crystal & space group & case & method & defect bond length d_B-N (shortest) [Å] & total spin magnetic moment [Bohr magnetons] \\
\hline
wurtzite AlN & P63mc & B on Al's site next to Mg on Al's site, charge +1, Cs symmetry & r2SCAN meta-GGA & 1.476 & 2 \\